Calculated properties

We ran transition-state theory on optB88-vdW//r2SCAN+rVV10 on the reaction O-H* + BuCN → O-(BuCN·H)* (BuCN = pentanenitrile) on amorphous SiO2 film surface with an areal OH density of 4.1/nm² (A = 1.45 nm², P = 10 Pa) (remark: r2SCAN+rVV10 missed its lab check on sticking probabilities; a lower path may exist; one patch of a glass that a learned potential made; the product can fall back, so it assumes a further step that takes 1 s; the slab has a lower form) and found that its log10 of the net rate per site in s⁻¹, ignoring competing reactions (150 °C) is -12.8, its log10 of the net rate per site in s⁻¹, ignoring competing reactions (250 °C) is -11.4, its log10 of the net rate per site in s⁻¹, ignoring competing reactions (350 °C) is -11.8 and its log10 of the net rate per site in s⁻¹, ignoring competing reactions (450 °C) is -12.2.